Calculated properties

Crystal; Symmetry; Case; Functional; Result
HfZrBiSb; P-3m1; Sn_Sb center (next to 6 Zr), 1/8 substitution; DFT (PBEsol); density of states within about 0.4 eV of the Fermi energy 0.402 states/eV per atom
TaMo3Se8; P-6m2; -; DFT-LDA; density of states within about 0.4 eV of the Fermi energy 0.219 states/eV per atom
Ca2AlGeP; P2_1/m; -; DFT (PBEsol); E_form -0.8 eV/atom
CsCaP; P4/nmm; K substituting for Ca, 1 in 8; r2SCAN meta-GGA; substitution energy 2.8 eV